First-principles data

PBEsol predicts that Si3GeO8 (P-4) has an optical absorption threshold at 10 per micron of 6.363 eV, a reflectivity at 589 nm of 5.030 %, a n at 589 nm of 1.578, an absorption index k at 589 nm of 0.000, a n at 193 nm of 1.990 and an absorption index k at 193 nm of 0.187.
MS-PBEl gives Al2 S1 Se1 Te1 (Cc) an optical absorption threshold at 10 per micron of 3.308 eV, a reflectivity at 589 nm of 19.28 %, a n at 589 nm of 2.566, an absorption index k at 589 nm of 0.000, a n at 193 nm of 2.162 and an absorption index k at 193 nm of 2.004.